First-principles data

At the MACE-MPA-0 (machine-learned potential) level, S replacing As in AlB2PAs2 [Imm2] (1/18 substitution) shows a substitutional energy of -0.44 eV.
According to PBEsol, P replacing S (site 1 of 5) in Sn3PtS5Se3 [Pm] (1/10 substitution) has a theoretical largest energy gap near the Fermi level of 0.442 eV and a theoretical ε(lowest unoccupied) − ε(highest occupied) of 0.000 eV.
At the HSE06 level, MgCu2SiTe2S2 [Pmn2_1] shows a mass per unit volume of 4.504 g/cm3, an avg. NN distance r_NN of 2.331 Å, a length of lattice vector a of 8.036 Å, a b of 6.900 Å, a length of lattice vector c of 6.634 Å and an average bond length from S to its 4 closest atoms of 2.338 Å.
According to r2SCAN, a (10-10)-oriented surface of ScZr2Zn6 [P6/mmm] (19.2-Å-thick slab) has a surface formation energy of 1.84 J/m^2.
At the r2SCAN level, a neutral S vacancy in ordered Hg0.75Zn0.25S [P-43m] (32 atoms per supercell) shows a mean radial shift ⟨Δr⟩ of the defect's first neighbours (negative if inward) of -0.319 Å and a largest displacement of a host atom of 0.661 Å.
At the PBEsol level, Ag2In2GeO6 [C2/m] shows a direction-averaged hole mass m_h (harmonic mean) of 1.676 m₀, a shear modulus (VRH average) of 30.09 GPa, a Young's modulus (Voigt–Reuss–Hill average) of 81.37 GPa, an isotropic Poisson ratio (VRH) of 0.352, a polycrystalline longitudinal sound velocity of 4.555 km/s and a polycrystalline shear wave velocity of 2.175 km/s.
At the r2SCAN level, neutral Cu on the Pd site in PdCuGaO4 [Imma] (28 atoms per supercell) shows a net spin magnetisation per cell of 3 μ_B and a maximum site-projected spin moment of 0.825 μ_B.
At the HSE06 level, a thin (100)-oriented layer of BaPtGa3 (~11 Å thick, outermost Ga replaced by Ge) shows a workfunction of 3.71 eV.
According to r²SCAN+SOC, Sc5Co2As [Fmmm] has a D(E) averaged from about 0.4 eV below to about 0.4 eV above E_F of 0.951 states/eV per atom.
According to LDA, CsKZnSn [Ama2] has a theoretical largest energy gap near the Fermi level of 0.557 eV and a theoretical ε(lowest unoccupied) − ε(highest occupied) of 0.557 eV.
According to HSE06, a neutral Ga vacancy in LaCu3Ga4 [P4/mmm] (32-atom cell, from the pure elements) (remark: doubtful: it includes the strain energy of another functional's geometry) has an E_form of 1.52 eV.
At the HSE06 level, Ba replacing Y in hexagonal yttria [P-3m1] (1/18 substitution) shows a theoretical largest energy gap near the Fermi level of 5.377 eV, a theoretical ε(lowest unoccupied) − ε(highest occupied) of 0.190 eV, a net spin magnetisation per cell of 1 μ_B and a maximum site-projected spin moment of 0.251 μ_B. In experiments on undoped Y2O3 (Ia-3), the band gap is 5.6 eV (approximate value).
According to r2SCAN, Cr replacing Cu in L12 PtCu3 (1/24 substitution) has a length of lattice vector a of 3.692 Å, a ⟨d_NN⟩ (dopant site, 12-fold coordination) of 2.632 Å and a relative change in volume per atom of 0.731 %.
According to r2SCAN, Si replacing C in Hf6C [P-31m] (1/4 substitution) has a D(E) averaged from about 0.4 eV below to about 0.4 eV above E_F of 0.755 states/eV per atom.
At the LDA level, a neutral Hf vacancy in HfRuSb [F-43m] (24-atom cell) shows a D(E) averaged from about 0.4 eV below to about 0.4 eV above E_F of 0.851 states/eV per atom.
According to vdW-DF, neutral Mg on the Li site in LiMgPtSb [F-43m] (32-atom cell, chemical potentials of the pure elements) (remark: doubtful: it includes the strain energy of another functional's geometry) has an E_form of 1.80 eV.
According to HSE06, a (110)-oriented surface of CrRh8 [I4/mmm] (11.3-Å-thick slab) has a workfunction of 4.87 eV.
According to TPSS, Sn2Cd2PbSeTe4 [Cmmm] (remark: doubtful: it includes the strain energy of another functional's geometry) has an E_mix (ref. Sn2Pb3SeTe4 and Sn2Cd3SeTe4, both I4/mmm) of 10.94 meV atom⁻¹.
According to PBEsol, LaPt4CuGa2 [C2/m] has a mean atomic volume of 17.0 Å³/atom.
According to PBEsol+DMFT, Bi replacing Ge in Cu2Sb-type manganese aluminum germanide [P4/nmm] (1/8 substitution) has a largest local d moment surviving at long times in the paramagnet of 2.309 μ_B and a maximum short-time (τ = 0) d-shell moment of 2.817 μ_B.
At the OFR2 level, a neutral F interstitial in AsS [C2/m] (36-atom cell) shows a D(E) averaged from about 0.4 eV below to about 0.4 eV above E_F of 0.106 states/eV per atom.
According to r2SCAN, Zr substituting for Nb (site 4 of 4) in Nb15Rh [Pm-3m] (1 in 30) has a length of lattice vector a of 6.577 Å, a ⟨d_NN⟩ (dopant site, 8-fold coordination) of 2.892 Å and a relative change in volume per atom of 0.746 %.
At the PET-OMat-S (machine-learned potential) level, Mn3C2 [R-3c] shows a shear modulus (VRH average) of 90.74 GPa, a Young's modulus (Voigt–Reuss–Hill average) of 235.3 GPa, a C11 of 286.3 GPa, a C12 of 115.1 GPa, a C13 of 155.0 GPa and a C33 of 324.0 GPa.
At the HSE06 level, Zr replacing Ti (site 3 of 3) in Ti5B6 [Cmmm] (1/20 substitution) shows a D(E) averaged from about 0.4 eV below to about 0.4 eV above E_F of 0.310 states/eV per atom.